HSE12 gives Al4AsS3 [No. 139] a density of states within about 0.4 eV of the Fermi level of 0.271 states/eV per atom and a highest zone-centre vibration of the computed cell of 288.8 cm⁻¹.
HISS predicts that Pd3Cd [Pm-3m] (remark: doubtful) has a mean Fermi velocity of 4.713 10⁵ m/s.
PET-OMat-S (machine-learned potential) predicts that Ta3AuZn2 [No. 123] has a formation energy of -0.01 eV per atom.
r2SCAN+D3(BJ)-ATM gives Cu2O [Pn-3m] (+4.5% shear strain between [110] and [001]) an energy relative to the unstrained cell of 0.446 meV/atom and a shear stress of 0.261 GPa.
HSE06 predicts that NbNiCo4 [F-43m] (on the lattice of NbRhCo4) (remark: doubtful: the run may have ended in a false, metastable or unconverged electronic or spin state; without LO-TO splitting) has a highest zone-center phonon of 342 cm⁻¹.
r2SCAN+rVV10 predicts that MgMnPt2 [No. 65] has a density of states within about 0.4 eV of the Fermi level of 0.260 states/eV per atom, a spin polarisation near the Fermi level of -8.42 % and a largest spin moment on one atom of 4.142 μB.
PBEsol predicts that MgAg2SnSe3Te [No. 8] has a formation energy of -0.39 eV per atom.
GAM predicts that SbAlB2P4 [No. 6] has a formation energy of 0.38 eV per atom.
r2SCANh+SOC gives MgLaCuP2 [No. 156] a calculated smallest direct gap of 1.942 eV.
rVV10 gives GaCl2I [C2/m] (at 3 GPa) (remark: without LO-TO splitting) a highest zone-center phonon of 393 cm⁻¹.
HSE06 predicts that RbBrF2 [No. 166] (-2.25% biaxial strain parallel to (0001)) has a lowest optical phonon at the zone centre (negative if imaginary) of 73.79 cm⁻¹.
SevenNet-l3i5+D3(BJ) (machine-learned potential) predicts that AuPS2 [No. 6] (remark: doubtful: it relaxed to a cell whose proportions differ from the given one's by over 8%) has a bulk modulus of 26 GPa.